Calculated properties

Crystal; Symmetry; Method; Remark; Theoretical energy gap [eV]
SnTeSe3; No. 186; HSE06 hybrid DFT; -; 0.1
SrSnSe2; No. 31; HSE06 hybrid DFT; -; 1.0
MgNiRhO4; No. 74; r²SCAN+U; -; 0.0
Ag2InSe3; No. 9; HSE06 hybrid DFT; -; 0.0
Er2MgSe4; No. 227; HSE06 hybrid DFT; 4f levels left out; 2.2
CsBiGeI6; P312; HSE06 hybrid DFT; -; 3.1
Co6(P3O10)(P2O7)2; P21/m; HSE06 hybrid DFT; -; 0.0
K4BeO3; No. 2; HSE06 hybrid DFT; -; 3.5